Computed values

| Compound | Symmetry | Case | Theory | Remark | Result |
|---|---|---|---|---|---|
| cubic CdInRh2 | Fm-3m | - | PBEsol+DMFT | - | largest paramagnetic-state d-shell local moment at long times 0.053 Bohr magnetons; largest instantaneous d-electron local moment 1.116 Bohr magnetons; quasiparticle mass enhancement 1.175 |
| orthorhombic ordered Na0.75Li0.25Cl | Imm2 | - | r²SCAN | - | m_h* (harmonic average over directions) 1.391 m₀; maximum phonon frequency at Γ (simulation cell) 296.5 cm⁻¹; excess enthalpy over a mechanical mixture of P63/mmc LiCl and P63/mmc NaCl 17.55 meV/atom |
| tetragonal Cu2Pt3W | P4/mmm | - | PBEsol | - | heat of formation -0.22 eV/atom |
| tetragonal NbTa2W2 | I4mm | - | TM | - | average DOS within approximately ±0.2 eV of the Fermi level 0.883 states/eV per atom |
| Zr6GaGe | P-6m2 | - | HSE06 | - | calculated VBM–CBM gap 0.00 eV |
| CrCo2Ni2 | C2/m | - | HSE06 | doubtful: the cell isn't fully relaxed | magnetization M 1.85 μ_B/atom |
| ZnSbSe2S | P-1 | - | r²SCAN+D3(BJ) | - | electron effective mass 0.14 m₀ |
| rhombohedral HInO2 | R3m | - | RPA@r²SCAN | - | heat of formation -1.53 eV/atom |
| rhombohedral Al2B6Mg | R-3m | - | PET-OMAD-S (machine-learned potential) | - | V/N 8.7 Å³ per atom |
| monoclinic ordered Al1.5Ga0.5O3 | Pc | uniaxially strained by +2% along [010] | PBEsol | without LO-TO splitting | ω_max(Γ) 741 cm⁻¹ |
| orthorhombic CSiTi2 | Imm2 | - | PET-MAD-S 1.6 (machine-learned potential) | - | V/N 12.2 Å³ per atom |
| tetragonal ordered Mg0.5Cd0.5SiP2 | I-4 | +1.2% isotropic strain within the (001) plane | HLE17 | - | calculated E_g^dir 2.317 eV |
| orthorhombic ordered Ga0.25Al0.75Sb0.75As0.25 | Pmm2 | +0.75% isotropic strain within the (100) plane | HSE06 | - | calculated E_g^dir 1.184 eV; strain energy 1.226 meV/atom; mean in-plane normal stress in the tension-positive convention 0.943 GPa |
| tetragonal Al2GeMgN4 | I-42m | - | PET-OMat-S (machine-learned potential) | - | Hill shear modulus 101.2 GPa; E_VRH 253.2 GPa; C11 259.2 GPa; C12 115.2 GPa; C13 136.5 GPa; C33 231.5 GPa |
| SrAl2Bi2 | P63/mmc | - | PBEsol | without LO-TO splitting | ω_max(Γ) 382 cm⁻¹ |
| cubic Co2FeSi | Fm-3m | +2.25% isotropic strain within the (001) plane | r²SCAN | doubtful | spin polarization near the Fermi level 71.69 % |